The etch step (*CH2)2(*O)SiF + H2O(g) → (*CH2)2SiF(OH) + *OH (H2O breaking the Si-O back bond; CH2 in place of two of the site's O neighbours) on α-cristobalite SiO2(101) surface with 4.9 single silanols/nm² (supercell cross-section 1.63 nm²) was studied in rev-vdW-DF2//r²SCAN+rVV10 (remark: not checked against measurements), where its energy of adsorption before reaction (negative = favourable) equals -0.66 eV, its energy of reaction (infinitely separated reactants to product) equals 0.32 eV and its net energy change from non-interacting reactants to product at the preferred site among those tested equals 0.24 eV.
The etch step (*Ge)2(*GeH)Ge(SH) + HCl(g) → (*Ge)2(*GeH)GeCl + H2S(g) (HCl replacing SH) on (2×1)-reconstructed Ge(100) surface with one SH/H pair on every dimer and all SH on the same side of the row (at the Ge initially bonded to S at 2.27 Å and to Ge at 2.45, 2.46 and 2.51 Å, breaking its 2.27 Å bond, 1.28 nm² cell) was studied in HSE06-D3(BJ)//r²SCAN+rVV10 with a ωB97M-V cluster correction (remark: not checked against measurements), where its energy of adsorption before reaction (negative = favourable) equals -0.32 eV, its ΔE_rxn with reactants and products at infinite separation equals -0.18 eV, its final-state energy relative to the separated reactants (products still adsorbed) equals -0.42 eV and its desorption energy of the gas-phase product equals 0.24 eV.